Relaxed structures from a DFT study of a free-standing (110) film of 8 cation layers cut from monoclinic (P21/c) Hf0.5Zr0.5O2; Hf and Zr in alternate planes, with 3 NH3 taken up on each face per 38 Å² cell

They can include metastable forms, forms that only their symmetry keeps from distorting, and reference structures, such as a clean host or a free molecule. Many lattices were held, and may come from another functional. Learned potentials proposed many of the starting structures, and made any amorphous part.

A film (18 H, 8 Hf, 6 N, 32 O and 8 Zr atoms), relaxed in r2SCAN+rVV10:
72
Lattice="5.2694 0 0 -0.8172 7.2492 0 0 0 33.8" pbc="T T F"
H 2.44 2.223 7.019
N 1.829 2.022 7.804
H 1.134 2.763 7.852
H 4.139 0.224 8.062
H 3.795 3.779 8.117
H 0.484 0.525 8.194
H 4.309 6.229 8.485
N 4.153 7.241 8.598
H 2.362 2.08 8.679
O 4.394 4.268 8.687
H 1.966 5.713 9.722
H 1.313 7.198 9.727
N 1.883 6.559 10.279
O 3.303 2.079 10.395
O 0.583 2.003 10.491
Zr 4.655 3.718 10.658
Hf 4.578 0.423 10.848
O 4.527 5.777 11.126
O 1.211 4.145 11.662
Zr 2.003 2.245 12.052
Hf 1.039 6.055 12.332
O 3.77 3.415 12.478
O 3.288 0.46 12.555
O 0.672 0.56 12.554
O -0.283 5.508 14.001
O 2.34 5.576 13.96
O 1.893 2.725 14.102
Zr 4.572 0.048 14.24
Hf 3.668 3.864 14.444
O 4.522 2.024 14.787
O 1.111 0.332 15.388
Zr 1.109 5.733 15.752
Hf 1.047 2.307 15.917
O -0.186 4.073 16.141
O 2.935 6.862 16.071
O 2.446 4.005 16.221
O 2.35 1.825 17.561
O 4.981 1.766 17.632
O 1.069 6.234 17.744
Zr 3.744 3.553 17.877
Hf 3.678 0.124 18.045
O 3.71 5.539 18.407
O 0.305 3.85 18.995
Zr 1.12 1.993 19.347
Hf 0.219 5.81 19.557
O 2.939 3.113 19.716
O 2.454 0.253 19.826
O 5.077 0.332 19.774
O 4.127 5.278 21.225
O 1.51 5.36 21.225
O 1.042 2.446 21.32
Zr 2.934 7.048 21.458
Hf 2.786 3.611 21.741
O 3.594 1.718 22.14
O 0.312 0.099 22.656
Zr 0.213 5.428 22.959
Hf 0.137 2.143 23.12
O 4.208 3.839 23.292
O 1.497 3.744 23.399
N 2.142 6.503 23.543
H 2.908 0.099 24.108
H 2.682 5.833 24.088
O 0.33 1.598 25.081
H 2.436 3.743 25.124
N -0.187 5.88 25.241
H -0.369 6.889 25.334
H 4.311 5.33 25.645
H 0.911 2.096 25.662
H 0.649 5.676 25.781
H 3.683 3.053 25.911
N 2.985 3.791 25.99
H 2.391 3.567 26.781

A film (18 H, 8 Hf, 6 N, 32 O and 8 Zr atoms), relaxed in r2SCAN+rVV10:
72
Lattice="5.2694 0 0 -0.8172 7.2492 0 0 0 33.8" pbc="T T F"
H 1.963 2.512 7.002
N 1.91 3.102 7.825
H 0.963 3.478 7.877
H 4.141 0.213 8.067
H 0.472 0.459 8.237
H 3.55 3.983 8.233
H 4.271 6.184 8.541
N 4.131 7.21 8.628
H 2.044 2.522 8.655
O 4.338 4.32 8.715
H 1.889 5.748 9.714
H 2.085 0.004 9.785
N 1.84 6.582 10.293
O 3.262 2.089 10.414
O 0.548 2.009 10.486
Zr 4.61 3.734 10.656
Hf 4.535 0.444 10.88
O 4.481 5.797 11.163
O 1.172 4.162 11.659
Zr 1.964 2.266 12.063
Hf 0.994 6.066 12.351
O 3.731 3.432 12.49
O 3.244 0.475 12.576
O 0.631 0.585 12.572
O -0.318 5.524 14.018
O 2.302 5.589 13.975
O 1.853 2.746 14.114
Zr 4.534 0.064 14.258
Hf 3.632 3.878 14.455
O 4.484 2.038 14.806
O 1.08 0.347 15.4
Zr 1.076 5.747 15.768
Hf 1.015 2.321 15.932
O 2.905 6.874 16.088
O 2.415 4.019 16.236
O -0.217 4.088 16.155
O 2.322 1.84 17.576
O 4.952 1.779 17.648
O 1.038 6.251 17.76
Zr 3.715 3.568 17.89
Hf 3.65 0.138 18.062
O 3.68 5.553 18.425
O 0.28 3.865 19.008
Zr 1.094 2.008 19.362
Hf 0.192 5.823 19.573
O 2.913 3.126 19.731
O 2.429 0.267 19.843
O 5.051 0.346 19.79
O 4.102 5.292 21.241
O 1.485 5.374 21.241
O 1.016 2.46 21.336
Zr 2.91 7.062 21.474
Hf 2.761 3.625 21.757
O 3.569 1.732 22.156
O 0.286 0.112 22.672
Zr 0.189 5.441 22.975
Hf 0.112 2.157 23.136
O 4.183 3.853 23.307
O 1.472 3.758 23.415
N 2.117 6.518 23.56
H 2.88 0.114 24.124
H 2.657 5.85 24.106
O 0.304 1.609 25.097
H 2.407 3.757 25.14
N -0.214 5.89 25.257
H -0.397 6.899 25.35
H 0.88 2.11 25.679
H 4.285 5.339 25.66
H 0.622 5.688 25.797
H 3.651 3.063 25.929
N 2.957 3.804 26.006
H 2.361 3.586 26.798

A film (18 H, 8 Hf, 6 N, 32 O and 8 Zr atoms), relaxed in r2SCAN+rVV10:
72
Lattice="5.2694 0 0 -0.8172 7.2492 0 0 0 33.8" pbc="T T F"
H 2.445 2.227 7.007
N 1.836 2.025 7.792
H 1.14 2.766 7.841
H 4.147 0.226 8.051
H 3.802 3.782 8.106
H 0.491 0.527 8.182
H 4.316 6.231 8.473
N 4.161 7.243 8.586
H 2.369 2.083 8.668
O 4.402 4.269 8.676
H 1.973 5.716 9.71
H 1.322 7.201 9.715
N 1.89 6.562 10.267
O 3.312 2.081 10.384
O 0.592 2.005 10.48
Zr 4.665 3.72 10.647
Hf 4.587 0.425 10.836
O 4.535 5.779 11.116
O 1.221 4.147 11.65
Zr 2.013 2.248 12.041
Hf 1.048 6.057 12.32
O 3.297 0.462 12.543
O 0.681 0.562 12.542
O 3.78 3.416 12.467
O 2.349 5.578 13.948
O -0.273 5.509 13.989
O 1.902 2.728 14.091
Zr 4.582 0.051 14.228
Hf 3.677 3.866 14.433
O 4.531 2.026 14.776
O 1.121 0.334 15.376
Zr 1.119 5.735 15.738
Hf 1.056 2.309 15.907
O -0.176 4.076 16.129
O 2.944 6.864 16.059
O 2.455 4.008 16.21
O 2.36 1.829 17.55
O 4.989 1.769 17.621
O 1.077 6.238 17.731
Zr 3.753 3.556 17.865
Hf 3.687 0.128 18.031
O 3.718 5.543 18.395
O 0.314 3.855 18.982
Zr 1.129 1.998 19.342
Hf 0.228 5.813 19.542
O 2.945 3.119 19.706
O 2.466 0.256 19.815
O 5.085 0.333 19.761
O 4.136 5.278 21.216
O 1.52 5.367 21.213
O 1.046 2.444 21.308
Zr 2.95 7.057 21.441
Hf 2.777 3.613 21.731
O 3.606 1.73 22.13
O 0.342 0.112 22.625
Zr 0.218 5.438 22.938
Hf 0.117 2.158 23.135
O 4.189 3.863 23.309
O 1.482 3.747 23.384
N 2.166 6.49 23.531
H 2.694 5.761 24.006
H 3.027 0.064 24.128
O 0.09 1.528 25.076
H 2.826 3.258 25.15
N -0.216 5.964 25.216
H -0.449 6.978 25.268
H 4.553 1.833 25.551
H 4.301 5.425 25.632
H 0.611 5.803 25.782
H 1.917 2.184 25.934
N 2.843 2.618 25.947
H 2.896 3.176 26.793
